DFT results

1. AgCuO$_2$ (P2$_1$/c, no. 14), strained +3.6% in shear between [100] and [010]: LAK (remark: doubtful: so small a gap may close between the k-points) calculated band gap 0.04 eV
2. Mg$_2$AsN$_3$ (Cmc2$_1$, no. 36), strained +2.25% in shear between [100] and [001]: AM05 calculated direct gap E$_g$,dir 2.913 eV
3. thiocarbamide (CH$_4$N$_2$S) (P4/nmm, no. 129): SevenNet-0+D3(BJ) (machine-learned potential) K$_0$ 24 GPa
4. Cs2WO3 (P-62c): LDA calculated direct gap E$_g$,dir 2.088 eV
5. Co$_2$PtCu (P4mm, no. 99): PBEsol elastic stiffness coefficient c$_{33}$ 263.5 GPa, elastic stiffness coefficient c$_{44}$ 134.1 GPa, VRH Poisson's ratio 0.314, longitudinal wave velocity of the polycrystalline aggregate 5.190 km s⁻¹, v$_t$ (polycrystal) 2.705 km s⁻¹, Debye temperature Θ$_D$ from the average sound velocity 394.0 K
6. CoAgCu6 (P2/m): HSE06 mean atomic volume 12.9 Å³ per atom
7. YAgSTe (R-3m): rev-vdW-DF2 formation energy -1.24 eV per atom
8. Fe$_6$InGe (P4/mmm, no. 123), strained +1.5% in shear between [110] and [001]: HSE06 (remark: doubtful: it relaxed to a cell whose proportions differ from the given one's by over 8%) calculated band gap 0.00 eV